Computed values

A Ga atom (neighbours O at 1.79, 1.80 and 1.85 Å; H at 1.68 Å; nearest metal Zn at 2.96 Å; 1.64 Å from the defect) at an O vacancy holding one H (charge +1; as H on metal; the missing O was bonded to 2 In, 1 Ga and 1 Zn; nearest metals Ga at 1.6 Å, Zn at 2.0 Å, In at 2.2 Å, In at 2.6 Å and Zn at 3.3 Å) in a-InGaZnO4 model prepared by cooling at 3 K/ps was studied in LAK on r2SCAN geometries (remark: such values missed their lab check; a learned potential made the glass), where its nuclear quadrupole coupling constant C_Q of ⁷¹Ga equals 21.7 MHz and its η (EFG) equals 0.82.
Within r2SCAN+rVV10//rev-vdW-DF2, dissociation of adsorbed SiCl2I2 into adsorbed SiCl2I and an adsorbed I atom on Ni-terminated δ-Ni2Si(100) (axes b < a < c) (remark: not checked against measurements; a bond is so stretched that an adsorbate may be little more than its pieces) is found to have a ΔEr (each adsorbed species calculated separately) of -2.04 eV.